Simulation summary

We ran PBE0 on hexagonal Cs3TaO4 (P63mc) and found that its ion-clamped dielectric constant is 2.53, its lowest optical phonon frequency at Γ is 22 cm-1 and its highest zone-centre phonon wavenumber with the longitudinal-optical (LO) correction is 845 cm-1.
We ran PBEsol+U, on the structure from r2SCAN on monoclinic Ga4NbO8 (C2/m) and found that its ion-clamped dielectric constant is 4.47.
We ran HSE06, on the structure from r2SCAN on MnInAlS4 (I-4) and found that its ion-clamped dielectric constant is 4.88.
When trigonal Si31C33 (P3m1) is calculated with r2SCAN meta-GGA, the ion-clamped dielectric constant is 6.65, the lowest optical phonon frequency at Γ is 116 cm-1, the highest zone-centre phonon wavenumber with the longitudinal-optical (LO) correction is 982 cm-1 and the average polar-mode frequency ⟨ω⟩ is 803 cm-1.